DFT results

Crystal; Space group; Functional; Remark; Highest-frequency Γ mode without LO–TO splitting [cm-1]
tetragonal VMn5Ga4; P4/mmm, No. 123; PET-OMat-S (machine-learned potential); without LO-TO splitting; 271
orthorhombic HfTa2C2; Immm, No. 71; PET-OMAD-S (machine-learned potential); without LO-TO splitting; 674
orthorhombic V3C; Cmcm, No. 63; PET-MAD-S 1.6 (machine-learned potential); without LO-TO splitting; 614
orthorhombic La2NiSb; Pnma, No. 62; SevenNet-0 (machine-learned potential); without LO-TO splitting; 162
trigonal Pt7Ag2; P-31m, No. 162; EAM (force field); without LO-TO splitting; 191
orthorhombic MgNi5P2; Immm, No. 71; DFT (PBEsol); without LO-TO splitting; 473
TiMo2Ga2; P4/mbm; MACE-MPA-0 (machine-learned potential); without LO-TO splitting; 289
tetragonal GaAl4As4Sb; I-4m2, No. 119; DFT (PBEsol); without LO-TO splitting; 373
trigonal RaCa2Sb2; P-3m1, No. 164; PET-MAD-S 1.6 (machine-learned potential); without LO-TO splitting; 183
tetragonal Ag7Cu3; P4/mmm, No. 123; DFT (PBEsol); without LO-TO splitting; 229
monoclinic TaGaOCl4; C2, No. 5; rVV10; without LO-TO splitting; 511
rhombohedral Ba2PtSi; R3m, No. 160; DFT (PBEsol); without LO-TO splitting; 277